Simulation summary

Formula, Space group, System, Method, Remark, Result, experiment
Al2NiSc, Cmcm, -, PBEsol, -, elastic Debye temperature 535.0 K, -
ZnSnS2, R-3m, -, r2SCAN, without LO-TO splitting, top optical phonon 261 cm-1, -
AlPb2Ir3, P4/mmm, lattice fixed to that of Ir3Ga2Al, PBEsol, -, lowest optical phonon at the zone centre (negative if imaginary) 90.91 cm⁻¹, -
Cd4Zn3S5Te2, R3m, +0.5% biaxial strain in the (0001) plane, PBEsol, -, computed band gap 0.00 eV, -
Mg2Ca2Sr2As3P, Cm, -, PBEsol, -, hole mass (harmonic mean over directions) 0.305 m_e; shear modulus (Hill average) 30.62 GPa; Young's modulus (Hill average) 74.87 GPa; highest zone-centre vibration of the computed cell 304.5 cm⁻¹; energy of mixing from SrCaMgP2 and SrCaMgAs2 in the Cmc21 structure 1.883 meV/atom; Poisson's ratio (Hill average) 0.223, -
Zr6Si2P, P-62m, -, PET-MAD-S 1.6 (machine-learned potential), -, lowest optical phonon at the zone centre (negative if imaginary) 92.63 cm⁻¹, -
Y3Au2Zn, P4/mmm, -, HSE03, -, computed band gap 0.00 eV, -
Cr3V2, I4/mmm, +1% isotropic strain within the (110) plane, PBEsol, -, "density of states within about 0.2 eV of the Fermi level 0.648 states/eV per atom; energy relative to the unstrained cell 2.638 meV/atom; mean in-plane stress, positive in tension 3.411 GPa", -
zinc blende MgSe, F-43m, "+1.6% (001) biaxial strain, out-of-plane dimension fixed", vdW-DF-C09, -, "energy relative to the unstrained cell 4.345 meV/atom; mean in-plane stress, positive in tension 1.552 GPa", -
NaCu3O2, P-3m1, -, HSE06, -, density 4.112 g/cm³; mean distance to the nearest neighbour 2.058 Å; lattice constant a 5.203 Å; mean distance from the Na site to its 18 nearest neighbours 3.298 Å, -
Al2S2IBr, Cm, +2.4% shear strain between [010] and [100], rev-vdW-DF2, -, energy relative to the unstrained cell 0.423 meV/atom; shear stress 0.200 GPa, -
AlAu2Y2, Cmmm, -, PET-MAD-S 1.6 (machine-learned potential), without LO-TO splitting, top optical phonon 291 cm-1, -
NbTa2, I4/mmm, -, r2SCAN, -, "resistivity times mean free path, ρλ (in the basal plane) 4.237 10⁻¹⁶ Ω m²; resistivity times mean free path, ρλ (along c) 5.513 10⁻¹⁶ Ω m²", -
MgCd4S2Se3, R3m, -, MS-PBEl, -, volume 27.5 Å³/atom, -
hcp Li, -, -, LDA, -, computed band gap 0.00 eV, "Li (bcc, Im-3m): band gap 0 eV (a metal, no gap)"
W2TiC2, Immm, -, PBEsol, -, energy of formation -0.38 eV/atom, -
SiGe, P63mc, -, GFN1-xTB (tight binding), -, volume 23.1 Å³/atom, -
ZnMg5O6, P-3m1, pressure: 10 GPa, DSH, -, computed smallest direct gap 7.554 eV, -
Ga2AlN3, P31m, -, PBEsol, -, energy of formation -0.88 eV/atom, -
Ti2CS, R3m, -, LDA, -, energy of formation -1.50 eV/atom, -
ZnCuRhAu, F-43m, -, LDA, -, energy of formation -0.19 eV/atom, -
Al3InN2As2, P3m1, "[1-100], [11-20] shear strain component = +2.4%", PBEsol, without LO-TO splitting, top optical phonon 667 cm-1, -
Hf2Zn2SO5, P1, -, MACE-MPA-0 (machine-learned potential), doubtful, energy of mixing from ZnHfO3 and ZnHfS3 in the R3c structure 30.08 meV/atom, -
Zn3MgNa2K2P4, Fmm2, -, HSE06, -, transverse speed of sound in a polycrystal 2.640 km/s; elastic Debye temperature 310.8 K, -